DFT results

At the PBEsol level, tetragonal ordered Nb₀.₂₅Ta₀.₇₅ [P4/mmm] shows a θD from elastic constants of 265.7 K. In experiments on Nb0.25Ta0.75 (alloy, Im-3m), the Debye temperature is 260 K.
According to PBEsol, InBN2 [P-4m2] has a θD from elastic constants of 650.2 K.